Calculated properties

sX-LDA run on ordered Ga₀.₂₅Al₀.₇₅Bi (P-4m2) finished: theoretical Eg = 0.00 eV
DFT-LDA run on NaBrF₄ (I-4) finished: mean clamped-ion dielectric constant = 2.007, n_avg (long-wavelength limit, mean over directions) = 1.417, optical birefringence (extraordinary minus ordinary) = -0.208
DFT (PBEsol) run on W₃TiRh₂ intermetallic (Fmm2) finished: theoretical Eg = 0.00 eV
r2SCAN meta-GGA run on Al₇AsSb₆ (R3m) finished: direction-averaged hole mass mh (harmonic mean) = 0.223 m_0
r2SCAN meta-GGA run on LiHSe (R3m) (remark: doubtful: it relaxed to a cell whose proportions differ from the given one's by over 8%) finished: formation energy from the elements = -0.69 eV per atom
WC run on Rb₂AuH₅ (rubidium gold hydride) (I4mm), +3.6% biaxial strain in the (001) plane finished: energy relative to the unstrained structure = 3.959 meV per atom, mean biaxial stress (tension positive) = 0.902 GPa
r2SCAN+D3(BJ) run on Pt₃TeS₅ (Cm) finished: mean separation ⟨d⟩ between platinum and its 6 closest neighbors = 2.443 angstrom
HSE06 hybrid DFT run on LaYAgZn intermetallic (F-43m) (remark: without LO-TO splitting) finished: ω_max(Γ) = 127 1/cm
r2SCAN meta-GGA run on SrAuAs (strontium gold arsenide) (P6₃/mmc) (remark: without LO-TO splitting) finished: ω_max(Γ) = 158 1/cm
PET-OMat-S (machine-learned potential) run on MgCoNi₂C (magnesium cobalt nickel carbide) (P4/mmm) finished: Hill-averaged shear modulus GH = 78.69 GPa, Hill Young's modulus EH = 206.3 GPa, single-crystal elastic constant C11 = 324.2 GPa, single-crystal elastic constant C12 = 108.8 GPa, single-crystal elastic constant C13 = 99.43 GPa, single-crystal elastic constant C33 = 375.1 GPa
DFT (PBEsol) run on FeMg₂ intermetallic (Cmcm) finished: formation energy from the elements = 0.24 eV per atom
r2SCAN meta-GGA run on Ag2AcLaSe4 (P2/m) (remark: doubtful) finished: direction-averaged hole mass mh (harmonic mean) = 0.467 m_0
PET-OMat-S (machine-learned potential) run on ZnSn₅ intermetallic (Cmmm) (remark: doubtful: it relaxed to a cell whose proportions differ from the given one's by over 8%) finished: V/N = 26.2 Å3/atom
vdW-DF2 run on ZrLi₂KCsSe₄ (P2) finished: formation energy from the elements = -1.53 eV per atom
HSE06+D3 run on Al₂Zn₂Se₃Te₂ (P-3m1) finished: theoretical Eg = 1.43 eV
DFT (PBEsol) run on BaSrICl3 (R3m) finished: me* = 0.36 m_0
DFT (PBEsol) run on Mg₂Hg₂ZnS₅ (magnesium mercury zinc sulfide) (I-4m2) (remark: without LO-TO splitting) finished: ω_max(Γ) = 370 1/cm
DFT-LDA run on Mg2GaAsN4 (Pmn21) finished: V/N = 11.7 Å3/atom
DFT (PBEsol) run on CeAu₂Cd intermetallic (Fm-3m) (remark: doubtful) finished: average vF = 2.058 10⁵ m/s, maximum spin magnetic moment on a single atom = 0.345 μ_B
DSH run on CaH4O2Br2 (C2/m) finished: theoretical Eg^dir = 8.488 eV
r2SCAN meta-GGA run on Ca₃InO (calcium indium oxide) (Pm-3m), at 4 GPa finished: theoretical Eg = 0.00 eV
HLE17 run on ordered As₂Se₁.₅Te₁.₅ (Cm) (remark: doubtful) finished: direction-averaged hole mass mh (harmonic mean) = 0.397 m_0
DFT (PBEsol) run on ordered Ga₀.₂Al₀.₈Sb (I-4m2) finished: direction-averaged hole mass mh (harmonic mean) = 0.160 m_0, Hill-averaged shear modulus GH = 29.29 GPa, Hill Young's modulus EH = 74.30 GPa, single-crystal elastic constant C11 = 98.24 GPa, single-crystal elastic constant C12 = 22.69 GPa
WC run on HgMoO₄ (mercury molybdenum oxide) (C2/c), +2.4% biaxial strain in the (100) plane, other dimensions held finished: theoretical Eg = 2.30 eV
HSE12 run on ordered Mg₀.₂₅Cd₀.₇₅O (P-43m), +1.5% uniaxial strain along [110], other dimensions held finished: theoretical Eg^dir = 2.230 eV, energy relative to the unstrained structure = 1.701 meV per atom, σ (uniaxial, tension positive) = 2.422 GPa
r2SCAN+D3(BJ)-ATM run on InTaO₄ (indium tantalum oxide) (Cmmm) finished: lowest optical phonon frequency at Γ (imaginary shown as negative) = 29.06 1/cm, mean clamped-ion dielectric constant = 4.586, n_avg (long-wavelength limit, mean over directions) = 2.142
PET-OMat-S (machine-learned potential) run on Rh₅Co intermetallic (P4/mmm), at 3 GPa finished: V/N = 13.3 Å3/atom
r2SCAN meta-GGA run on BaSrCuGe (barium strontium copper germanide) (R3m) finished: V/N = 35.6 Å3/atom
MACE-MPA-0+D3(BJ) (machine-learned potential) run on Sc₂InGaN₄ (scandium indium gallium nitride) (P3m1), +0.8% uniaxial strain along [0001] finished: energy relative to the unstrained structure = 0.290 meV per atom, σ (uniaxial, tension positive) = 0.842 GPa
r2SCAN meta-GGA run on CaF₂ (calcium fluoride) (Pnnm) finished: theoretical Eg = 7.60 eV [experimental value: CaF2 (Fm-3m): band gap 12.0 eV (approximate value)]
HSE06 hybrid DFT run on Mg₂Cd₅Se₇ (magnesium cadmium selenide) (R3m) finished: V/N = 28.2 Å3/atom
BLYP run on V₃Ni₂ intermetallic (I4/mmm), +2% uniaxial strain along [001], other dimensions held finished: electronic DOS in a window of about ±0.2 eV centered on the Fermi energy = 1.027 states/eV per atom, energy relative to the unstrained structure = 4.662 meV per atom, σ (uniaxial, tension positive) = 5.904 GPa